- Si0.5Ge0.5(100), with OH on each dimer's Si and H on its Ge, on alternate sides of the row, reaction Ge-H* + MoO2Cl2 → Ge-(MoO2Cl2·H)*, 1.22 nm² cell: r2SCAN+rVV10 (remark: one random arrangement of the alloy) dTS(H–Mo) of the bond formed in the reaction 1.78 Å, dTS(O–Ge) of the bond formed in the reaction 2.49 Å, Ge–H separation at the saddle point for the bond that breaks 1.96 Å, lower bound for the imaginary normal-mode frequency of the first-order saddle point 162 cm^-1